First-principles data

Calculations on Zn₂Ag₃In₃ in P-6m2 with BLYP (remark: doubtful: it relaxed to a cell whose proportions differ from the given one's by over 8%) yield a density of states within about 0.2 eV of the Fermi level of 0.320 states/eV per atom.

Calculations on B2 RhAl in Pm-3m (at 7.5 GPa) with PBE yield a density of states within about 0.2 eV of the Fermi level of 0.260 states/eV per atom and a mean Fermi velocity of 5.809 10⁵ m/s.

With r2SCAN, we obtain for Sn3Ge3Si2 in P3m1 (-1% biaxial strain in the (11-20) plane) a density of states within about 0.2 eV of the Fermi level of 0.040 states/eV per atom.

With LDA, we obtain for rutile WO2 in P42/mnm a density of states within about 0.2 eV of the Fermi level of 0.261 states/eV per atom and an energy relative to the P63/mmc structure of 14.83 meV/atom.